Computed values

P1 Pd4 [I4$_1$/a, No. 88], (001) slab, 5.6 Å thin film / mBEEF / density of states within about 0.2 eV of the Fermi level 0.598 states/eV per atom
Ba1 Ca1 Zn1 [P4/mmm, No. 123], (110) slab, 5.5 Å thin film / DFT-PBEsol (remark: doubtful) / density of states within about 0.2 eV of the Fermi level 1.117 states/eV per atom